Simulation summary

compound, space group, case, functional, remark, result
alpha-Al2O3, R-3c, "interstitial O, charge -2", r2SCAN meta-GGA, "such values missed their lab check, which had only other elements", "initial-state Al 2p core-level binding-energy shift relative to the perfect crystal, averaged over 2 atoms 1.6 Å from the defect center -0.53 eV; initial-state Al 2p core-level binding-energy shift relative to the perfect crystal, averaged over 2 atoms 2.2 Å from the defect center -0.62 eV; initial-state Al 2p core-level binding-energy shift relative to the perfect crystal, averaged over 2 atoms 3.0 Å from the defect center -0.52 eV; initial-state Al 2p core-level shift ΔEB with respect to the perfect crystal for the atom at 4.8 Å from the defect centre -0.92 eV"
AlN, -, "Al_i, in the q = -1 charge state", r2SCAN meta-GGA, "such values missed their lab check, which had only other elements", "initial-state Al 2p core-level shift ΔEB with respect to the perfect crystal for the atom at 0.0 Å from the defect centre -2.27 eV; initial-state Al 2p core-level shift ΔEB with respect to the perfect crystal for the atom at 2.2 Å from the defect centre -0.51 eV; initial-state Al 2p core-level binding-energy shift relative to the perfect crystal, averaged over 2 atoms 2.5 Å from the defect center -0.31 eV; initial-state Al 2p core-level binding-energy shift relative to the perfect crystal, averaged over 2 atoms 2.6 Å from the defect center -0.54 eV; initial-state Al 2p core-level shift ΔEB with respect to the perfect crystal for the atom at 2.8 Å from the defect centre -0.29 eV; initial-state Al 2p core-level binding-energy shift relative to the perfect crystal, averaged over 2 atoms 3.3 Å from the defect center -0.34 eV"